* gaseous BMe(OH2), name: aqua(methyl)boron: ωB97M-V//ωB97X-D3(BJ) root-mean-square radius of the orbital emptied by vertical ionization 1.5 Å
* gaseous TiF4(PMe3), name: tetrafluoro(trimethylphosphine)titanium: ωB97M-V//ωB97X-D3(BJ) root-mean-square radius of the orbital emptied by vertical ionization 1.9 Å
* gaseous Ir(CO)3(NO), name: tricarbonyl(nitrosyl)iridium: ωB97M-V//ωB97X-D3(BJ) root-mean-square radius of the orbital emptied by vertical ionization 1.9 Å
* gaseous Ti(SiCl3)Cl3, name: trichloro(trichlorosilyl)titanium: ωB97M-V//ωB97X-D3(BJ) root-mean-square radius of the orbital emptied by vertical ionization 2.0 Å
* gaseous BMe(OiPr), name: isopropoxo(methyl)boron: ωB97M-V//ωB97X-D3(BJ) root-mean-square radius of the orbital emptied by vertical ionization 1.5 Å
* gaseous B(GeH3)Cl2, name: dichloro(germyl)borane: ωB97M-V//ωB97X-D3(BJ) root-mean-square radius of the orbital emptied by vertical ionization 2.0 Å
* gaseous SiMe2(NEtMe), name: (ethylmethylamido)dimethylsilicon: ωB97M-V//ωB97X-D3(BJ) root-mean-square radius of the orbital emptied by vertical ionization 1.9 Å
* gaseous AlMe2(SiCl3), name: dimethyl(trichlorosilyl)aluminium: ωB97M-V//ωB97X-D3(BJ) root-mean-square radius of the orbital emptied by vertical ionization 2.3 Å